| Crystal | Space group | System | Theory | Remark | Result | expt. |
|---|---|---|---|---|---|---|
| B3P2Sb | Imm2, orthorhombic | - | PBE | - | E_f -0.08 eV per atom | - |
| MgCdZnTe3 | P3m1 | - | RPBE+D3 | - | calculated band gap Eg 1.04 eV | - |
| NaSi2N3 | Cmc21, orthorhombic | shear strain of +3.38% between the [100] and [001] directions | PET-OMAD-S (machine-learned potential) | - | strain energy Es 3.137 meV/atom; shear stress τ 2.819 GPa | - |
| NiMnP | P-62m, hexagonal | - | PBEsol | - | E_f -0.63 eV per atom | - |
| Ba2ZrPbO6 | Fm-3m, cubic | - | PBEsol | - | calculated min. direct gap 2.291 eV | - |
| ZrGeN2 | P4/mmm, tetragonal | - | MACE-MPA-0 (machine-learned potential) | without LO-TO splitting | ω_max(Γ) 338 cm⁻¹ | - |
| SnGeSiN4 | Pm, monoclinic | +1% axial strain in the [100] direction | PBEsol | doubtful | harmonic mean of the directional hole effective masses 2.636 m₀ | - |
| ScCu2InO4 | P-3m1 | +1.5% biaxial strain in the (0001) plane | r2SCAN | - | out-of-plane strain normal to (0001) -0.863 % | - |
| BaSrHfTiO6 | I-4, tetragonal | - | PBE | doubtful: it includes the strain energy of another functional's geometry | E_f -3.26 eV per atom | - |
| Mg3Sc | Pm-3m | - | PBE+U | - | bulk elastic modulus 43 GPa | - |
| HfPtSe3Te | P3m1, trigonal | -1% biaxial strain parallel to (0001) | PBE+D3(BJ) | - | out-of-plane strain normal to (0001) 0.870 % | - |
| Ge5Si3 | P3m1, trigonal | - | SevenNet-l3i5 (machine-learned potential) | - | V/N 22.5 Å^3/atom | - |
| Ga2TeSe | P42/mcm, tetragonal | - | PET-MAD-S 1.6 (machine-learned potential) | - | highest Γ-point phonon frequency of the simulation cell 268.7 cm⁻¹; energy relative to the Fmmm ordering 3.481 meV/atom | - |
| WVSe4 | P-6m2 | -0.75% uniaxial strain along [1-100] | PBE+D3(BJ) | - | magnetic moment 0.14 μB/atom | - |
| InScAl2O6 | P21/c | +0.5% biaxial strain in the (001) plane | r2SCAN | - | V/N 11.0 Å^3/atom | - |
| Sr2MgTeO6 | C2/m, monoclinic | - | PBEsol | - | V/N 12.4 Å^3/atom | - |
| W2MoN3 | P3m1, trigonal | -1% biaxial strain parallel to (0001) | PBE | - | out-of-plane strain normal to (0001) 0.694 % | - |
| PtPdGeSi | Pmn21 | - | PBE | doubtful: it includes the strain energy of another functional's geometry | energy relative to the Pm ordering -1.478 meV/atom | - |
| SiO2 | P6222 | +3% biaxial strain in the (10-10) plane | PBE | - | me* 1.57 m₀ | SiO2 (amorphous): electron mass = 0.5 m_e (film, tunnelling effective mass, thermally grown thin oxide, Fowler-Nordheim tunnelling) |
| Zr4CN3 | Cmmm, orthorhombic | -2% axial strain in the [001] direction | LDA | - | V/N 11.7 Å^3/atom | - |
| PbZnSe2 | R-3m, rhombohedral | -1.2% biaxial strain parallel to (0001) | PBEsol | without LO-TO splitting | ω_max(Γ) 165 cm⁻¹ | - |
| Ti3Ta5C4 | P3m1 | - | SCAN | - | N(E) within ~0.4 eV of EF 0.605 states/eV per atom | - |
| WMoO6 | P4mm, tetragonal | - | r2SCAN | - | lowest ω_opt(Γ) (< 0 if imaginary) -225.1 cm⁻¹ | - |
| B2 CoAl | Pm-3m | on the lattice of CoFe | WC | - | N(E) within ~0.2 eV of EF 0.392 states/eV per atom; average electron speed at the Fermi level 3.040 10⁵ m/s; largest local magnetic moment (spin contribution) 0.000 μB | - |